First-principles data

When a nanosheet of monoclinic W5S6Se4 [Cm] (1 layer thick) is calculated with r²SCAN, the ionisation energy is 5.6 eV.
When the orthorhombic PdAuSn8(100) surface [C222] (slab thickness = 9.9 Å) is calculated with r²SCAN, the electronic DOS in a window of about ±0.2 eV centered on the Fermi energy is 0.356 states/eV per atom.
When a nanosheet of monoclinic BiSbTe3 [C2/m] (1 layer thick) is calculated with vdW-DF-C09, the E_f is -0.1 eV per atom.
When a nanosheet of monoclinic W2MoS6 [Cm] (thickness of 3 layers) is calculated with PBE+D3(BJ), the cleaving energy is 0.6 J m⁻².
When the rhombohedral La2ScAlO6(11-20) surface [R-3] (slab thickness = 5.6 Å) is calculated with PBE, the ionisation energy is 5.7 eV.
We ran r²SCAN on a slab cut parallel to the (001) plane of Sr2MnO4 (~12 Å thick) (remark: not the ground state) and found that its electron affinity (EA) is 3.8 eV.
We ran RPBE on the (010) surface of Ti2CSi [Pmc21] (14.1 Å film) (remark: doubtful: it includes the strain energy of another functional's geometry) and found that its specific surface energy is 1.8 J m⁻².
When a sheet of 14H-CdI2 [P3m1] (1 layer) is calculated with PBEsol+D3(BJ), the electron affinity (EA) is 3.6 eV.
When rhombohedral CeTiS2 [R-3m] is calculated with MACE-MPA-0 (machine-learned potential), the lowest ω_opt(Γ) (< 0 if imaginary) is 119.6 1/cm.
When Sb replacing Sn in tetragonal GeSi2C2Sn [I-4m2] (1 out of 5) is calculated with LDA, the electronic DOS in a window of about ±0.4 eV centered on the Fermi energy is 0.103 states/eV per atom.
We ran revPBE+D3(BJ) on the cubic Na3SbSe4(001) surface [I-43m] (slab thickness = 14.8 Å) and found that its ionisation energy is 5.7 eV.
When a neutral Te vacancy (next to 3 Sb) in a sheet of Bi2Sb2Se3Te3 (20-atom host supercell) is calculated with PBE, the calculated width of the largest electronic gap close to E_F is 0.472 eV and the calculated gap between the highest occupied and lowest unoccupied levels is 0.202 eV.
We ran PBEsol on the t-HfO2(100) surface (slab thickness = 7.1 Å) and found that its electron affinity (EA) is 2.1 eV. In experiments on HfO2 (phase not stated), the electron affinity is 2.7 eV.
We ran PET-OMat-S (machine-learned potential) on Te replacing S (site 2 of 5) in monoclinic Cd2HgZn2S5 [Cm] (1 out of 15) and found that its substitutional energy is 0.5 eV.
When the tetragonal NaLiGa2Te4(100) surface [I-4] (slab thickness = 6.8 Å) is calculated with PBEsol, the average nearest-neighbor distance is 2.625 Å, the distance between the top and bottom atomic planes of the slab is 6.449 Å and the closest atom–atom distance is 2.522 Å.
When tetragonal Li3PSe4 [I-42m] is calculated with SevenNet-0+D3(BJ) (machine-learned potential), the elastic stiffness constant C44 is 5.57 GPa, the Γ-point frequency of the computational cell's topmost phonon branch is 349.0 1/cm, the ν_VRH is 0.421, the polycrystalline longitudinal sound velocity is 3.056 km/s, the transverse elastic wave velocity in the polycrystal is 1.132 km/s and the Debye temperature from elastic wave velocities is 136.4 K.
When rhombohedral Cr4S3Se3 [R3] is calculated with r²SCAN, the maximum spin magnetic moment on a single atom is 2.982 μB.
When monoclinic Zr3GeO8 [P2/m] is calculated with HSE06, the calculated bandgap energy is 4.0 eV.
We ran PBE on the (10-11) surface of PtTe [R-3m] (10.1 Å film) and found that its workfunction is 4.7 eV.
When InScZnO4 [R3m] is calculated with PBE (remark: doubtful: it includes the strain energy of another functional's geometry), the E_f is -2.2 eV per atom.
We ran PBE on Se replacing P in hexagonal MoP (25% Se doping, -0.8% biaxial strain in the (0001) plane) and found that its a-axis length is 3.215 Å, its unit-cell edge length c is 3.274 Å, its mean dopant–neighbour distance over the 6 closest atoms is 2.506 Å and its change in cell volume per atom is 2.038 %.
We ran r²SCAN on neutral Ge on the Si site (site 1 of 2) in monoclinic Si3GeO8 [C2] (24-atom host supercell, chemical potentials taken from the elemental phases) (remark: doubtful) and found that its ΔE_f is 3.9 eV.
When tetragonal Na2BrCl [P4/mmm] is calculated with PET-OMAD-S (machine-learned potential), the volume is 24 Å^3/atom.
We ran r²SCAN on the pyrite-type PdF2(001) surface (slab thickness = 5.3 Å) (remark: doubtful: the cells may differ in a second way, such as a distortion that only some of them made, so their differences needn't come from the stated change) and found that its calculated direct gap E_g,dir is 0.690 eV.